compound	space group	case	functional	result
PbSnS2	-	(10-10) surface slab, thickness ≈ 8 Å, indexed as {211} in the underlying cubic cell, Sr substituted for the outermost Pb	PBEsol	electron affinity 2.98 eV
In3Ga2As3Sb2 (100)	Imm2, orthorhombic	6.5 Å thin film	HISS	computed band gap 0.63 eV